First-principles data

low-density amorphous InGaZnO₄ (4.75 g/cm³), O atom (bonded to 4 In; 3.76 Å from the defect) at an O vacancy (charge +2; the missing O was bonded to 1 In, 1 Ga and 1 Zn; nearest metals In at 2.3 Å, Zn at 2.4 Å, Ga at 2.7 Å, Zn at 2.9 Å and Zn at 3.5 Å) by r2SCAN meta-GGA (remark: not checked against measurements; a learned potential made the glass; includes a lasting rearrangement of the glass; without the cell's charged background, about 0.2 eV higher per unit of positive charge; with the core hole its sign may differ) → O 1s binding energy shift in the initial-state approximation, relative to the O mean in the pristine film 0.34 eV, O 1s binding energy shift in the initial-state approximation, relative to the same atom without the defect 0.15 eV
a-InGaO (In:Ga = 2:1), O atom (bonded to 4 In; 3.03 Å from the defect) at an O vacancy holding one H (charge +1; as H on metal; the missing O was bonded to 2 In and 1 Ga; nearest metals Ga at 1.9 Å, In at 2.0 Å, In at 2.1 Å, Ga at 3.4 Å and In at 3.6 Å) by r2SCAN meta-GGA (remark: not checked against measurements; a learned potential made the glass; without the cell's charged background, about 0.2 eV higher per unit of positive charge; with the core hole its sign may differ) → O 1s binding energy shift in the initial-state approximation, relative to the O mean in the pristine film -0.22 eV, O 1s binding energy shift in the initial-state approximation, relative to the same atom without the defect 0.00 eV